Simulation summary

[DFT-r2SCAN] GaAl (C2/m, No. 12): field gradient Vzz (Ga) = -2.71 ×10²¹ V/m², field gradient's asymmetry (Ga) = 0.17, quadrupole coupling size (Ga) = 11.2 MHz, highest NQR line (Ga) = 5.62 MHz, field gradient Vzz (Al) = 0.64 ×10²¹ V/m², field gradient's asymmetry (Al) = 0.39
[r2SCAN+U] BiMnSbO6 (P42nm): mean Bader basin volume (Bi) = 13.8 Å³, mean Bader basin volume (Mn) = 8.8 Å³, mean Bader basin volume (Sb) = 9.4 Å³, mean Bader basin volume (O) = 13.3 Å³
[DFT-r2SCAN] Ba3Sn2Ge4 (C2/m, No. 12): colour CIELAB (L*) = 74, colour CIELAB (a*) = 1, colour CIELAB (b*) = -2, colour CIELAB (C*) = 2
[DFT-r2SCAN] Sr3MgIr8 (R3m): interband ε2 (3 eV) = 12, interband ε2 (5 eV) = 6.3
[DFT-r2SCAN] Ba2Ge3 (Imm2): permittivity at 633 nm (ε1) = 7.1, permittivity at 633 nm (ε2) = 8.3
[DFT-r2SCAN] Ti2AgAl (P4/mmm, No. 123): states at the Fermi level = 0.59 per eV per atom
[DFT-r2SCAN] Y6IrSn2 (P-62m, No. 189): states at Fermi level with spin-orbit coupling = 0.77 per eV per atom
[DFT-r2SCAN] Zr2CoBi (P21/m): formation energy = -0.34 eV/atom
[DFT-r2SCAN] Ca2NiPt4Ge3 (P-4m2, No. 115): absorption of a small sphere in water (400 to 700 nm) = 22 μm²/μm³, absorption of a small sphere in water (700 to 1350 nm) = 5.8 μm²/μm³
[DFT-r2SCAN] La2Ir2Cu (C2/c, No. 15), 193Ir Mössbauer spectrum: isomer shift against Ir metal (Ir) = 1.79 mm/s
[r2SCAN+U] Cs3TiF6 (Immm, No. 71): energy above hull = 0.0 meV/atom, density = 4.27 g/cm³
[r2SCAN shifted to the HSE06 gap] Ba2CuPO (P21/m, No. 11): refractive index at 589 nm (nearly perpendicular to the bc plane) = 3.06, refractive index at 589 nm (at 6° from c) = 3.19, refractive index at 589 nm (along b) = 3.62
[r2SCAN+rVV10] CsAuPuS3 (Cmcm, No. 63): volume = 26.9 Å³/atom
[DFT-r2SCAN] MgAl4O7 (C2/c, No. 15): formation energy = -3.22 eV/atom
[DFT-r2SCAN] Ba5Sr4In4 (I4/m, No. 87): magnetisation = 0.019 T, spin polarisation at Fermi level = 10 %
[DFT-r2SCAN] TlSrO2Cl (P21/m, No. 11): field gradient Vzz (Tl) = -60.6 ×10²¹ V/m², field gradient's asymmetry (Tl) = 0.45, field gradient Vzz (Sr) = 4.14 ×10²¹ V/m², field gradient's asymmetry (Sr) = 0.49, quadrupole coupling size (Sr) = 30.6 MHz, highest NQR line (Sr) = 4.99 MHz
[DFT-r2SCAN] MnPdCu2 (P4/mmm): interband ε2 (3 eV) = 12, interband ε2 (5 eV) = 5.6
[r2SCAN shifted to the HSE06 gap] In11Sb3O24 (P1, No. 1): refractive index at long wavelengths = 2.01, electronic permittivity = 4.02, refractive index at 589 nm = 2.06, birefringence at long wavelengths = 0.015, birefringence at 589 nm = 0.012, onset of direct absorption at 1 per μm = 3.15 eV
[DFT-r2SCAN] HfZr3Sb4 (P3m1, No. 156): mean Bader basin volume (Hf) = 16.2 Å³, mean Bader basin volume (Zr) = 16.3 Å³, mean Bader basin volume (Sb) = 33.3 Å³
[r2SCAN+rVV10] Re4Xe3O10F14 (P-1): mean Bader basin volume (Re) = 8.9 Å³, mean Bader basin volume (Xe) = 30.5 Å³, mean Bader basin volume (O) = 16.0 Å³, mean Bader basin volume (F) = 14.5 Å³
[r2SCAN+rVV10 shifted to the HSE06 gap] C26H26F6N8O6Si (P-1, No. 2): refractive index at long wavelengths = 1.79, electronic permittivity = 3.22, refractive index at 589 nm = 1.90, birefringence at long wavelengths = 0.417, birefringence at 589 nm = 0.590, onset of direct absorption at 1 per μm = 3.02 eV
[r2SCAN+rVV10] TlRuBr6 (C2/m, No. 12): electron mass (at 8° from [10−1]) = 2.6 m_e, electron mass (at 8° from [101]) = 4.5 m_e, electron mass (along b) = 5.1 m_e
[DFT-r2SCAN] CaRu2Sn2B (P4/mmm): interband ε2 (3 eV) = 15, interband ε2 (5 eV) = 9.8
[DFT-r2SCAN] Ru3IrGa4 (Pmmm, No. 47): theoretical band gap with spin-orbit coupling = 0.00 eV
[r2SCAN+SOC] BaGa2Sb2O7 (R32, No. 155): r2SCAN gap with the coupling = 3.66 eV
[DFT-r2SCAN] Gd3ONTe2 (Pnma): largest spin moment within a sphere = 6.86 μB, best other order less best altermagnet = -0.8 meV per magnetic atom
[DFT-r2SCAN] SrNiCuZn (R3m, No. 160): shear modulus = 27.6 GPa, Young's modulus = 72.3 GPa, Poisson ratio = 0.31, density = 5.75 g/cm³, hydrostatic bulk modulus = 60.4 GPa, universal anisotropy index = 2.1
[r2SCAN+rVV10] Ce2SiCl2 (R-3m, No. 166): electrons per atom (filled shells, Ce 5d) = 1.8, band centre from the valence band top (filled shells, Ce 5d) = -2.76 eV, electrons per atom (filled shells, Ce 4f) = 1.2, band centre from the valence band top (filled shells, Ce 4f) = -0.12 eV, electrons per atom (filled shells, Si 3p) = 3.1, band centre from the valence band top (filled shells, Si 3p) = -1.07 eV
[r2SCAN+U] AgCoF4 (P21/c, No. 14): electrons per atom (filled shells, Ag 4d) = 9.8, band centre from the valence band top (filled shells, Ag 4d) = -1.10 eV, electrons per atom (filled shells, Co 3d) = 6.7, band centre from the valence band top (filled shells, Co 3d) = -5.65 eV, electrons per atom (filled shells, F 2p) = 5.7, band centre from the valence band top (filled shells, F 2p) = -4.24 eV
[DFT-r2SCAN] Na3Tl3SnO8 (R-3m): mean Bader charge (Na) = 0.88 e, mean Bader charge (Tl) = 1.54 e, mean Bader charge (Sn) = 2.46 e, mean Bader charge (O) = -1.21 e
[DFT-r2SCAN] Sr2PtAl (Amm2, No. 38): electrons per atom (filled shells, Pt 5d) = 9.4, band centre from the Fermi level (filled shells, Pt 5d) = -3.21 eV, electrons per atom (filled shells, Al 3p) = 2.8, band centre from the Fermi level (filled shells, Al 3p) = -2.00 eV
[DFT-r2SCAN] Y3PtGa3Sn2 (P-62m) (remark: metallic, and in good metals electrons carry most of the heat): bulk over shear modulus = 2.78, longitudinal sound speed = 3.82 km/s, transverse sound speed = 1.88 km/s, mean sound speed = 2.11 km/s, Debye temperature = 224 K, minimum lattice thermal conductivity = 0.53 W/(m K)